First-principles data

monoclinic hafnium oxide (P21/c, no. 14), complex formed by an interstitial H atom and Sc at the Hf position, spin state with total moment 1 μB for defect charge -1 and 0 μB for defect charge -2
functional: r2SCAN + one-dimensional multiphonon theory with HSE06 coupling
remark: one charge is never the lowest (negative U); the pair isn't bound at some charges; one vibration describes it poorly; such values missed their lab check badly, and real capture can be far faster
direct multiphonon-emission cross section for conduction-band electron capture at 300 K, q = -1: 7.4e-20 cm²

wurtzite ZnO, (0001) film at +1% biaxial strain, single domain
functional: DFT (r2SCAN)
remark: not checked against measurements
C11: 207 GPa
C12: 124 GPa
C13: 109 GPa
C33: 201 GPa
C44: 40 GPa

cyclo[C(CH2CH3)CH2CH2CHCHCH]* + * → cyclo[C(CH2CH3)CH2CHCHCHCH]* + H* over Ru(10-15)
functional: rev-vdW-DF2
remark: this method missed its lab check
Ea from the adsorbed reactant: 0.26 eV
ETS relative to the gas-phase reactant: -2.91 eV

aqueous oxidation of the Si-H bond of SiH(SiH3)2-H (a cluster model of silicon) by H2O2 with H3O⁺, 1 mol dm⁻³ preassociated etchant, 3 further water molecules treated explicitly, oxidation in one elementary step
functional: ωB97M-V/C-PCM//B3LYP-D4
remark: this method missed its lab check
Gibbs energy change ΔG for forming the prereaction complex from the separated reactants at 25 °C: 25.8 kJ/mol
G(product complex) − G(separated reactants) at 25 °C: -392.5 kJ/mol

InGaZnO4 quenched into the amorphous state at 3 K ps⁻¹, O atom (bonded to 2 In, 1 Ga and 1 Zn; to 2 In and 1 Ga without the defect; 2.67 Å from the defect) at interstitial H (charge -1; as a hydroxyl; nearest metals In at 2.5 Å, In at 2.5 Å, In at 2.7 Å, Zn at 2.8 Å and Zn at 2.8 Å)
functional: DFT (r2SCAN)
remark: not checked against measurements; a learned potential made the glass; it may ionize in a larger cell; metals trap two of the electrons, and in HSE06 such forms are almost never as stable as charge +1; includes a lasting rearrangement of the glass; without the cell's charged background, about 0.2 eV higher per unit of positive charge; with the core hole its sign may differ
initial-state ΔBE(O 1s) vs. the O mean in the defect-free film: -0.24 eV
ΔEB(O 1s, initial state) with respect to the same site in the defect-free cell: -0.09 eV

amorphous Al2O3 on amorphous SiO2, O atom (bonded to 1 Si at 1.59 Å and 1 Al at 1.78 Å with an angle of 132°; 2.7 Å from the defect's centre; 1.3 Å into the amorphous SiO2 from the interface) at an O vacancy (charge 0; 1.2 Å into the amorphous Al2O3 from the interface) in a stack
functional: hybrid DFT (HSE06)
remark: one small model of the interface
net charge on O from ground-state IAO population analysis: -0.96 e

gaseous Cr(CO)5(PMe3)
functional: PBE0-D3(BJ)
μ: 5.57 D
HOMO level: -6.53 eV
calculated energy difference between the LUMO and the HOMO: 5.62 eV
ZPE: 416.9 kJ/mol
S° at T = 298 K: 585 J/(mol K)
calculated harmonic wavenumber of the strongest IR absorption band: 2050 cm⁻¹

Si dangling bond with two Si and one O back bonds near the interface of Si(001) with a HfO2/SiO2 stack, 0.5 Å into the Si from interface 4, the lower (001) face of Si against SiO2, total charge 0, reaction: Si-H + H2O → Si-OH + H2
functional: hybrid DFT (HSE06)
remark: one path at one site in one model; the molecule starts bonded to another atom; the products have a lower arrangement; not checked against measurements
reaction energy ΔEr (EFS − EIS): 1.01 eV